Simulation summary

Al4ScTi(100) slab (#216); r2SCAN meta-GGA; surface formation energy: 1.56 J/m²
ordered Sb2Te0.5Se2.5 (#166); r2SCAN+rVV10; ρ_calc: 5.97 g/cm^3; cohesion energy: 2.95 eV per atom
As2HfMg (#166); DFT (PBEsol); G: 46 GPa; Young's modulus: 116 GPa
CaRhSi (#62); r2SCAN meta-GGA; net spin moment: 0.00 μB per atom
AlCu2 (#63); r2SCAN meta-GGA; ΔHf: -0.23 eV per atom; vs measured: AlCu2 (phase not stated): formation enthalpy = -0.239 eV/atom (298 K)
clinoferrosilite (iron(II) metasilicate); r2SCAN meta-GGA; ρ_calc: 4.01 g/cm^3; E_compound − E_competing phases: 71 meV per atom; cohesion energy: 5.89 eV per atom; vs measured: density = 3.9 g/cm³ (clinoferrosilite)
LaPtAuSn2 (P21/m), (010) surface; r2SCAN meta-GGA; work function: 4.23 eV
Pd2TiZn(110) slab (#225); r2SCAN meta-GGA; surface formation energy: 1.59 J/m²